Computed values

PBEsol predicts that Al-site Pd in copper dialuminide in I4/mcm (remark: not checked against measurements) has a ΔE$_{f}$ relative to the most stable Pd site (Cu-rich limit set by E$_{f}$ = 0 for a native defect) of 0.04 eV, a ΔE$_{f}$ relative to the most stable Pd site (Al-rich limit set by E$_{f}$ = 0 for a native defect) of 1.37 eV and a formation energy relative to the most stable Pd site, at the midpoint of the chemical potential range of 0.71 eV.